Computed values

Within HSE06-D3(BJ)//r2SCAN+rVV10, the reaction O-[C4H12NSi]* + HfI4 → O-HfI3* + [C4H12NSi]I at a full inhibitor layer of bis(dimethylamino)dimethylsilane (bound by SiMe2(NMe2)2 + H* → SiC4H12N* + C2H7N; 2.1 per nm²), less one molecule per cell, on a-SiO2 with an OH site density of 4.1 sites/nm² (surface cell area 1.45 nm²) (remark: not checked against measurements; one patch of a glass that a learned potential made; the reference layer relaxed to a lower form; the slab has a lower form) is found to have a ΔE‡ relative to the separated reactants of 0.63 eV, an activation barrier from the adsorbed state of 1.75 eV, an energy of the adsorbed products relative to the separated reactants of -0.59 eV and a ΔE, separated reactants → separated products of 0.21 eV.